DFT-HSE06 run on Ag2GeTeS2 (Imm2) finished: calculated minimum direct band gap = 0.98 eV, calculated band gap with SOC = 0.96 eV, calculated Eg^dir (with SOC) = 0.96 eV
DFT-r2SCAN run on K3Li2PtF9 (P-3m1) finished: calculated minimum direct band gap = 3.24 eV, calculated band gap with SOC = 2.97 eV
r2SCAN+U run on KNa2CrO4 (#23) finished: calculated minimum direct band gap = 0.69 eV
DFT-r2SCAN run on Li3USn2S6 (#12) finished: calculated minimum direct band gap = 0.98 eV, calculated band gap with SOC = 0.75 eV
DFT-HSE06 run on NaTiVCl6 (C2/c) finished: calculated minimum direct band gap = 2.31 eV
r2SCAN+rVV10 run on CsCeAuTe3 (#63) finished: calculated minimum direct band gap = 0.48 eV, calculated band gap with SOC = 0.34 eV
DFT-HSE06 run on C14H16N2O3S (#7) finished: calculated minimum direct band gap = 3.22 eV, calculated band gap with SOC = 3.19 eV
r2SCAN+rVV10 run on RbCaYCl6 (#163) finished: calculated minimum direct band gap = 5.94 eV
r2SCAN+rVV10 run on K2Tl3InCl6 (#12) finished: calculated minimum direct band gap = 2.54 eV, calculated band gap with SOC = 2.41 eV
r2SCAN+U+rVV10 run on MnNpBr5 (#15) finished: calculated minimum direct band gap = 1.73 eV, calculated band gap with SOC = 1.62 eV
DFT-HSE06 run on Cs6SnCl8 (#148) finished: calculated minimum direct band gap = 4.73 eV, calculated band gap with SOC = 4.60 eV, calculated Eg^dir (with SOC) = 4.61 eV
DFT-HSE06 run on BaCr2H6 (Cmmm) finished: calculated minimum direct band gap = 0.72 eV